First-principles data

r2SCAN gives Th₃Os (space group Cmcm) a density of 13.04 g/cm³, an energy above competing phases of 43 meV/atom, a cohesive energy of 6.70 eV/atom and a states at Fermi level of 1.08 per eV per atom.
r2SCAN gives 8H-silicon carbide(101̄0) surface (space group P6₃mc) a surface energy of 3.02 J/m2. When SiC (phase not stated) is measured, the mean surface energy is 2.8 J/m² (ceramic).
DD-r2SCANH with spin-orbit coupling predicts that AlTeBr (space group Pbca) has an excess of the least direct gap over the band gap by DD-r2SCANH of 0.11 eV.
r2SCAN predicts that NaMoF₄ (space group P2₁/c) has a shear modulus of 17 GPa and a Young's modulus of 45 GPa.
G₀W₀@r2SCAN gives KSbO₂ (space group C2/c) (gap: G0W0) a calculated least direct gap by G0W0, before the exciton of 3.65 eV.
r2SCAN gives Ba₃Ni₂ (space group P6̄m2) a bulk modulus of 16 GPa.
r2SCAN predicts that HfSnTe3 (space group Fddd) has a density of 6.63 g/cm³, an energy above competing phases of 38 meV/atom and a cohesive energy of 3.95 eV/atom.
r2SCAN+rVV10 predicts that SbI4 (space group P-43m) has a spin polarisation of the current, negative for the minority spin of 0.00 %, a root-mean-square Fermi velocity of 4.85 10⁵ m/s, a lowest plasma frequency of any direction of 2.44 eV, a resistivity times mean free path of 40.1 10⁻¹⁶ Ω m², a resistivity times mean free path, along the best axis of 40.1 10⁻¹⁶ Ω m² and a resistivity times mean free path, along the worst axis of 40.1 10⁻¹⁶ Ω m².
r2SCAN gives KCo₂Sb₂ (space group I4/mmm) an energy of formation of -0.10 eV/atom.
r2SCAN+rVV10 predicts that K₅InSe₄(011) surface (space group P2₁/c) has an ionization energy of 3.58 eV.
r2SCAN+U with the gap of HSE06, with independent particles gives Cu₃Co₂AlO₆ (space group P3̄m1) (gap: HSE06, wavelength: 248, period: 100, width: 27, height: 150) a film's refractive index n at 248 nm of 2.77 and a film's extinction coefficient k at 248 nm of 1.59.
HSE06 predicts that ottemannite Sn2S3 (space group Pnma) (carriers: electrons) has a least vertical distance from the electrons' band to the next, near its edge, in HSE06 of 0.00 eV, a least vertical distance from the electrons' band to the next, near its edge, in HSE06, up to 5 eV of 0.00 eV and a limited density-of-states mass of the electrons in HSE06 of 1.60 mₑ.